Computed values

Formula & Case & Functional & Remark & Result \\
\hline
amorphous In-Ga-Zn-O (In:Ga:Zn = 2:1:1) & H atom (neighbours Ga at 1.59 Å (which has 3 O), In at 2.10 Å (3 O); nearest O at 2.60 and 2.65 Å) at an O vacancy holding one H (charge -1; as H on metal; the missing O was bonded to 2 In and 1 Ga; nearest metals In at 1.9 Å, Ga at 2.1 Å, In at 2.3 Å, Zn at 2.7 Å and Zn at 3.2 Å) & LAK on r2SCAN geometries & such values missed their lab check, which had only other elements; a learned potential made the glass; it may ionize in a larger cell; metals trap two of the electrons, and in HSE06 such forms are almost never as stable as charge +1 & C_Q (e²qQ/h) of ²H 0.085 MHz; asymmetry parameter η of the electric field gradient tensor 0.10 \\
clean copper (111) surface & MoO2Cl2 adsorbed on a full inhibitor layer of pyridine (bound by pyridine → C5H4N* + ½ H2; 4.7 per nm²), less one molecule per cell,, 1.48 nm² cell & r2SCAN+rVV10 & the inhibitors move aside, over an unknown barrier & closest approach of the molecule's O to any surface Cu atom 2.04 Å; closest approach of the molecule's Mo to any surface Cu atom 2.56 Å; height of the precursor Mo atom above the topmost heavy atom of the undisturbed layer -2.0 Å; net Bader charge on the adsorbed molecule -1.09 e \\
InGaZnO$_{4}$ (amorphous) & O atom (neighbours Ga at 1.89 Å (which has 5 O), In at 2.04 Å (4 O), In at 2.25 Å (6 O); 4.06 Å from the defect) at an O vacancy holding one H (charge 0; as H on metal; the missing O was bonded to 1 In and 3 Zn; nearest metals Zn at 1.7 Å, Zn at 1.9 Å, Zn at 2.6 Å, In at 2.7 Å and Ga at 3.2 Å) & r2SCAN & not checked against measurements; a learned potential made the glass; this form is never the stable one in HSE06 & ¹⁷O isotropic hfcc -50.5 MHz; smallest-magnitude ¹⁷O A-tensor principal component -26.2 MHz; intermediate-magnitude ¹⁷O A-tensor principal component -26.8 MHz; largest-magnitude principal value of the ¹⁷O hyperfine tensor -98.5 MHz \\
amorphous SiO$_{2}$ with 4.1 OH/nm² & tris(cyclopentadienyl)lanthanum adsorbed, 1.45 nm² cell & HSE06-D3(BJ)//r2SCAN+rVV10 & not checked against measurements; one patch of a glass that a learned potential made; the slab has a lower form & adsorption energy for molecular (undissociated) adsorption, negative if favourable -1.61 eV \\